With RPBE, we obtain for the (510) surface of Fe3Sn4 (space group C2/m) a surface formation energy of 0.79 J/m2.